Calculated properties

According to LDA, a neutral Ta-on-Al antisite defect in AlPd$_{6}$Ta [No. 123] (32-site supercell) has a N(E) within ~0.4 eV of E$_{F}$ of 0.550 states/eV per atom.
At the HSE06+D3 level, Zr3SSe5 [P31m] shows an a of 6.503 Å, a unit-cell parameter c of 6.283 Å, a ρ of 5.055 g/cm^3, an average nearest-neighbor distance of 2.625 Å and an avg. interlayer spacing of 6.283 Å.